ZnCTe2 in R3m, rhombohedral, fixed HgCTe2 cell; rev-vdW-DF2; D(E) averaged from about 0.2 eV below to about 0.2 eV above E_F 0.455 states/eV per atom; Fermi-surface average of v_F 4.805 10⁵ m/s